DFT results

SbBiSe₂Te, nanosheet by MS2 -> calculated bandgap 0.94 eV
orthorhombic TiP₂S₆ (space group Fdd2) by revPBE -> calculated bandgap 1.43 eV
monoclinic SbIn (space group C2/m) by PBE+D3(BJ) -> calculated bandgap 0.00 eV [expt.: SbIn (sphalerite, F-43m): band gap 0.17 eV (300 K, direct)]
rhombohedral ordered Mg₀.₅Zn₀.₅Se (space group R3m) by TASK -> calculated bandgap 3.30 eV
Mo2SeTe3 (space group P3m1), -1% uniaxial strain along [11-20] by BLYP -> calculated bandgap 0.49 eV
tetragonal Pb₃S₂Te (space group I4/mmm), [001] axis strained uniaxially by -1.5% by DFT-LDA -> calculated bandgap 0.00 eV
tetragonal barium sulfide (Ba₂S₃) (space group I4₁md), [001] axis strained uniaxially by +4.5% by WC -> calculated bandgap 1.47 eV
PbCdSe2 (space group R3m) by r2SCAN meta-GGA -> calculated bandgap 1.21 eV
monoclinic gallium tantalum telluride (GaTaTe₄) (space group P2/m), in the GaVTe₄ lattice by HSE06 hybrid DFT -> calculated bandgap 0.00 eV
trigonal ordered In₀.₁₂₅Ga₀.₈₇₅Se (space group P3m1), (0001)-plane biaxial strain: -4.5% by HSE06@PBE -> calculated bandgap 1.90 eV
chalcopyrite copper aluminium diselenide, (001)-plane biaxial strain: -1.5% by HSE06 hybrid DFT -> calculated bandgap 2.35 eV [expt.: unstrained CuAlSe2 (I-42d): band gap 2.72 eV (298 K, direct)]
rock-salt rubidium chloride (space group Fm3̄m), at a pressure of 4.5 GPa by DFT (PBE) -> calculated bandgap 5.56 eV [expt.: RbCl (NaCl type, Fm-3m) at ambient pressure: band gap 8.2 eV]
rhombohedral GeHf₅N₈ (space group R3̄m) by PBE0@PBE -> calculated bandgap 2.40 eV
orthorhombic ordered K₀.₅Li₀.₅AuS (space group Amm2), (001)-plane biaxial strain: +0.8% by HSE06@PBE -> calculated bandgap 2.74 eV
monoclinic ordered SnS₀.₇₅Se₁.₂₅ (space group Cm) by DFT-LDA -> calculated bandgap 0.43 eV
tetragonal rubidium tetrafluoroaluminate (RbAlF₄) (space group P4/mmm) by r2SCAN meta-GGA -> calculated bandgap 8.07 eV
cubic strontium lead fluoride (Sr₃PbF₈) (space group Pm3̄m), in the Ca₃PbF₈ lattice by DFT (PBE) -> calculated bandgap 5.26 eV
rhombohedral lithium tantalum oxide (Li₇TaO₆) (space group R3), [11̄00] axis strained uniaxially by +0.75% by DFT (PBE) -> calculated bandgap 4.46 eV
hexagonal Mn₆IrPt intermetallic (space group P6̄m2) by vdW-DF-C09 -> calculated bandgap 0.00 eV
hexagonal calcium zinc oxide (Ca₅ZnO₆) (space group P6̄m2), (0001)-plane biaxial strain: +3% by GLLB-SC -> calculated bandgap 4.56 eV
hexagonal europium silver copper antimonide (Eu₂AgCuSb₂) (space group P6̄m2) by SCAN -> calculated bandgap 0.00 eV
monoclinic ordered Zr₀.₂₅Ti₀.₇₅O₂ (space group P2/m), (010)-plane biaxial strain: -3% by GFN1-xTB (tight binding) -> calculated bandgap 1.51 eV
monoclinic ordered Sn₀.₅Si₀.₅O₂ (space group P2) by PBEsol0 -> calculated bandgap 5.14 eV
β-NaFeO2-type zinc germanium nitride by HSE06@PBE -> calculated bandgap 3.17 eV [expt.: band gap 3.4 eV (photoluminescence)]